First-principles data

crystal; symmetry; functional; remark; E_f [eV per atom]
Cs2BaCl2Br2; I4/mmm; DFT (LDA); doubtful: it includes the strain energy of another functional's geometry; -2.24
HfPtS2Se2; P3m1; MS2; doubtful: it includes the strain energy of another functional's geometry; -0.93